Calculated properties

- amorphous SiO2 surface with Si-CH3 species at an areal density of 4.1 nm⁻², surface C atom (bonded to 2 H and Si, and to C of the adsorbate; 1.5 Å below the adsorbate-free surface's top heavy atom) beside reacted CF2 (turned into CHF2 (with H from the slab, on C)), surface coverage 0.69 nm⁻²: PBEsol ΔSCF on r2SCAN+rVV10 geometries (remark: its lab check passed, but had no case like this; one small patch, and a learned potential made the glass; other products may be lower) C 1s BE (vs. E_vac of the adsorbate-free surface, one-point calibration to experiment) 289.44 eV
- wurtzite gallium(III) nitride, nearest-neighbor F(i)–F(i) pair, net charge -1, electron spin 1/2, roughly Cs local symmetry: DD-PBE0 on HSE06 geometries integrated spin density summed over all F sites 0.07 electrons, integrated spin density summed over all Ga sites -0.01 electrons, integrated spin density summed over all N sites 0.93 electrons
- NaAuSn (Pnma, #62), r²SCAN geometry, b < a < c setting: LAK + Boltzmann transport with a constant relaxation time (remark: the same calculation in r2SCAN missed its lab check on Hall coefficients for a constant mean free path) ordinary Hall coefficient R0 at 295 K in a weak field parallel to a (negative for electron-like carriers) 1.24 ×10⁻¹⁰ m³/C, ordinary Hall coefficient for B ∥ b and ωcτ ≪ 1 at 295 K (RH < 0 for electrons) -1.92 ×10⁻¹⁰ m³/C, weak-field ordinary Hall constant at 295 K for a c-axis field (positive if hole-like) -4.32 ×10⁻¹⁰ m³/C, low-field ordinary Hall constant at 295 K, averaged over field directions (positive if hole-like) -1.67 ×10⁻¹⁰ m³/C
- theta-copper dialuminide, V(Al): DFT-PBEsol (remark: not checked against measurements) trace of the relaxation volume tensor -4.6 Å3, strain derivative of the formation energy under tensile biaxial strain in the (001) plane 8 meV/%, strain coefficient of the formation energy for uniaxial stress along [100], tension positive 3 meV/%
- asymmetric Σ3 [1-10] tilt grain boundary with (331)/(5 5 11) boundary planes in fcc Ir: DFT-r2SCAN (remark: this method missed its lab check) GBE 0.857 J/m², interface excess volume per area 0.17 Å
- asymmetric 48.2° grain boundary (5 -7 1)/(-1 -1 1) (Σ15) in fcc Cu: DFT-r2SCAN (remark: not checked against measurements) GBE 0.86 J/m²
- otherwise adsorbate-free β2(2×4) GaAs(001), reaction H* + H* → H2(g) (recombinative desorption) at a threefold atom at the trench's edge and the dimer atom that it bears (Ga-H and As-H), surface cell area 2.55 nm²: transition-state theory on r2SCAN+rVV10 (remark: this method missed its lab check on barriers; a higher saddle may lie on the way) log10 of the rate coefficient for crossing the barrier, in s⁻¹, at 400 °C 2.1, log10 of the rate coefficient for crossing the barrier, in s⁻¹, at 550 °C 4.2, log10 of the rate coefficient for crossing the barrier, in s⁻¹, at 700 °C 5.6
- reaction Ru(acac)3* → Ru(acac)2* + acac* on Ru(0001) precovered with 1.3 acac per nm², 1.59 nm² cell, acac: acetylacetonate: RPBE//rev-vdW-DF2 (remark: the barrier may be too high, as the path starts above the reactants' lowest state; any barrier to entering the layer is left out; DFT didn't follow the whole path) apparent activation barrier, referenced to the gas-phase reactant 3.00 eV
- baddeleyite-type hafnia, Cu(i), charge state +2, total spin 1/2, approximate point group Ci (-1): PBEsol on HSE06 geometries integrated spin density summed over all Cu sites 0.51 electrons, integrated spin density summed over all Hf sites 0.00 electrons, integrated spin density summed over all O sites 0.49 electrons
- gaseous FeI2(CO)⁺, quartet, rearranged, cation of: carbonyldiiodoiron: PBE0-D3(BJ)//ωB97X-D3(BJ) sextet–quartet electronic energy gap, E(sextet) − E(quartet) 0.16 eV
- β-phase ZrF4(100), ligand transfer F* + HCl → Cl* + HF, which hands Cl to a top Zr atom (originally bonded to 6 F), surface unit cell of 1.54 nm²: transition-state theory on ωB97M-V//r2SCAN+rVV10 (remark: r2SCAN+rVV10 missed its lab check on barriers; a barrierless path may exist; the products lie above the transition state) log10 of the reaction rate per free site (s⁻¹) from the gas at 1 Torr and 150 °C 1.2, log10 of the reaction rate per free site (s⁻¹) from the gas at 1 Torr and 250 °C 1.4, log10 of the reaction rate per free site (s⁻¹) from the gas at 1 Torr and 350 °C 1.6, log10 of the rate constant (s⁻¹) from the adsorbed state at 150 °C 5.2, log10 of the rate constant (s⁻¹) from the adsorbed state at 250 °C 6.7, log10 of the rate constant (s⁻¹) from the adsorbed state at 350 °C 7.6
- gas-phase dissociative electron attachment e⁻ + TiCl3(NEtMe) → TiCl3⁻ + NEtMe: PBE0-D3(BJ)//ωB97X-D3(BJ) (remark: not checked against measurements) Eth (thermochemical, 0 K) 0.96 eV
- La_Hf–V_O complex at the 180° (100) domain wall in orthorhombic Pca2_1 Hf0.5Zr0.5O2, opposite tetragonal pattern in the two domains, no polar-layer offset, cation species alternating plane by plane along [001], defect complex of charge +1 at fractional coordinates (0, 0, 0) and (-0.25, -0.25, 0.25) of the nonpolar parent phase, 3-fold oxygen site, one complex per 51 Å² of wall: r2SCAN+rVV10 (remark: not checked against measurements; a lower state, in which the wall leaves or distant rows reverse, isn't counted; the wall slides freely from some places; the wall is held partway through a step, so it depends on the defects' spacing; uncorrected for its images' field, which can attract the wall) defect–domain-wall binding energy (positive = attractive) 1.035 eV
- short-circuited TiN(111)/Hf0.5Zr0.5O2(001)/TiN(111) capacitor with a polar Pca2_1 film and Ti-terminated electrodes, cation-ordered alloy, 8 cation planes thick, rocksalt TiN coherently strained to the film, sharp interfaces, no domain walls, P with respect to cubic fluorite, nitrogen excess of 1/2 per outermost cation at the upper interface, P away from that interface: LDA on r2SCAN+rVV10 geometries (remark: not checked against measurements; the film became distorted at an interface; the reference film became distorted at an interface) top-interface CBO shift from the stoichiometric-interface value 0.28 eV
- OH-terminated amorphous Ta2O5 (4.7 OH nm⁻²), reaction O-H* + RuCpEt(CO)2 → O-RuEt(CO)2* + CpH (RuCpEt(CO)2 = dicarbonyl(cyclopentadienyl)(ethyl)ruthenium), 10 Pa gas pressure, 1.27 nm² cell: transition-state theory on r2SCAN+rVV10 (remark: this method missed its lab check on sticking probabilities; one patch of a glass that a learned potential made; the slab has a lower form; with estimated vibrations) log10 of the attempt frequency for reaction from the adsorbed state in s⁻¹ at 250 °C 13.0, log10 of the rate constant from the adsorbed state in s⁻¹ at 250 °C 0.6
- amorphous multicomponent oxide with In, Ga and Zn cations in a mole ratio of 3:1:1, O atom (bonded to 3 In and 1 Zn; 2.93 Å from the defect) at an O vacancy holding one H (charge -1; as H on metal; the missing O was bonded to 2 In and 1 Ga; nearest metals Ga at 1.9 Å, In at 2.2 Å, In at 2.5 Å, In at 3.5 Å and In at 3.7 Å): DFT-r2SCAN (remark: such values missed their lab check; a learned potential made the glass; it may ionize in a larger cell; metals trap two of the electrons, and in HSE06 such forms are almost never as stable as charge +1) C_Q(¹⁷O) 3.36 MHz, quadrupolar asymmetry parameter ηQ 0.74